| Compound | Symmetry | Functional | ΔEf [eV atom⁻¹] |
|---|---|---|---|
| Rb2NiCl5 | I4mm | r²SCAN | -1.53 |